orthorhombic Mo3WSi8 in No. 71 by SevenNet-l3i5 (machine-learned potential) => shear modulus (Hill average) 95.42 GPa, Young's modulus (Hill average) 247.9 GPa
W3Ru3Al2Si in P-6 by PET-OMat-S (machine-learned potential) => shear modulus (Hill average) 52.97 GPa, Young's modulus (Hill average) 146.9 GPa, highest zone-centre vibration of the computed cell 442.5 cm⁻¹